Computed values

r2SCAN meta-GGA run on CoC4N2H4Cl2, neutral C antisite on the Cl site (CCl) in a sheet, 26-atom supercell (remark: doubtful) finished: EA = 3.88 eV